Simulation summary

formula & space group & method & result \\
\hline
Ir4Ga3Al & P4/mmm & r2SCAN & E$_{form}$ -0.58 eV/atom \\
TiNbZn6 & P4/mmm & r2SCAN & resistivity ρ at 300 K 24.0 uOhm cm \\
CaLiZrIn & F-43m & LDA & mean density of states in a window of roughly ±0.2 eV centred on E$_{F}$ 0.858 states/eV per atom; mean carrier speed at the Fermi energy 2.143 10⁵ m/s \\
Ti5Ru & P4/mmm & HSE03 & calculated bandgap energy 0.00 eV \\